We ran PBEsol on a sheet of Bi<sub>5</sub>SbSeTe<sub>8</sub> and found that its directional harmonic mean hole mass ⟨1/m<sub>h</sub>*⟩⁻¹ is 0.580 m0.
We ran PBEsol on Rb2N2O3Se2S (Pm) (+1.6% biaxial strain in the (001) plane) and found that its energy difference ΔE with respect to the unstrained lattice is 0.294 meV atom⁻¹ and its half-trace of the in-plane stress tensor (compression negative) is 0.257 GPa.
When Ba<sub>2</sub>TiPbO<sub>6</sub> (Amm2) (+3% biaxial strain in the (001) plane) is calculated with r2SCAN, the conduction-band effective mass is 0.44 m0.
We ran r²SCAN+rVV10 on NbMn2Al (Fm-3m) (no spin) and found that its calculated band gap is 0.00 eV.
When InAl<sub>2</sub>Sb<sub>3</sub> (P3m1) (at 3 GPa) is calculated with MACE-MPA-0+D3(BJ) (machine-learned potential) (remark: without LO-TO splitting), the maximum zone-center phonon frequency (no LO-TO splitting) is 325 1/cm.
When Mg<sub>4</sub>OSe<sub>3</sub> (R3m) is calculated with PBE, the volumetric mass density is 3.162 g/cm3, the average nearest-neighbor distance ⟨d<sub>NN</sub>⟩ is 2.363 Å, the cell parameter a is 4.000 Å, the c-axis length is 39.80 Å and the O-site bond length averaged over the 4 nearest neighbours is 2.260 Å.
When HfZr<sub>2</sub>Nb<sub>2</sub>N<sub>5</sub> (R3m) is calculated with MACE-MPA-0 (machine-learned potential) (remark: without LO-TO splitting), the maximum zone-center phonon frequency (no LO-TO splitting) is 483 1/cm.
When ZrSi6C4Ge3 (R3m) is calculated with MACE-MPA-0 (machine-learned potential), the volume per atom is 14.9 Å³/atom.
We ran PBE on Ge3SSeTe (#8) (applied [010]–[001] shear of +6.75%) and found that its calculated minimum direct band gap is 0.401 eV.
We ran PBE on W<sub>2</sub>MoSi<sub>6</sub> (C2/m) (+2.4% uniaxial strain along [001]) and found that its volume per atom is 13.9 Å³/atom.
We ran HSE03 on Co<sub>3</sub>Cu<sub>3</sub>Cd<sub>2</sub>N<sub>2</sub> (P-4m2) (+2.4% biaxial strain in the (001) plane) and found that its calculated band gap is 0.00 eV.
When a sheet of WS<sub>2</sub> (tungsten disulfide) (+0.75% biaxial strain in its plane) is calculated with PBEsol, the energy difference ΔE with respect to the unstrained lattice is 1.644 meV atom⁻¹ and the average in-plane stress (tensile positive) is 1.358 N/m.
We ran PBE+D3(BJ) on ordered W<sub>0.5</sub>Mo<sub>0.5</sub>Se<sub>2</sub> (P-6m2) (-1.5% uniaxial strain along [0001]) (remark: without LO-TO splitting) and found that its maximum zone-center phonon frequency (no LO-TO splitting) is 350 1/cm.
We ran PBE on SrCaDySbO<sub>6</sub> (F-43m) and found that its volume per atom is 14.6 Å³/atom.
We ran LDA (VWN) on LiCa<sub>2</sub>Al (Fm-3m) and found that its density of states N(E) averaged over approximately E<sub>F</sub> ± 0.2 eV is 0.657 states/eV per atom and its ⟨v<sub>F</sub>⟩ is 3.433 10⁵ m/s.
When Al<sub>3</sub>NP<sub>2</sub> (P3m1) (+1.5% biaxial strain in the (0001) plane) is calculated with r2SCAN, the minimum optical phonon frequency ω<sub>min</sub> at the Γ point (imaginary modes negative) is 102.0 1/cm.